Crystal, Symmetry, Theory, DOS within ~0.2 eV of E_F [states/eV per atom], Average band velocity magnitude at E_F [10⁵ m/s]
Cd-Ag compound CdAg, #187, DFT-PBEsol, 0.313, 12.23